DFT results

Calculations on rhenium replacing silicon at the Frank partial dislocation bordering an inserted extra plane in Si (No. 227) (Burgers vector 1/3⟨111⟩, line along ⟨110⟩, fault plane (111), core structure: 5/7 ring, with every atom fourfold, one defect per 15.4 Å of line) with r2SCAN meta-GGA yield a nearest-neighbor distance of Re at the dislocation core, charge state -1 of 2.30 Å, a Löwdin charge on Re at the dislocation core in charge state -1 of 0.07 e, a distance r from the core center, most stable site, charge state -1 of 0.7 Å and an excess Voronoi cell volume in the defect-free core at its preferred segregation site (charge state -1) of -2.9 %.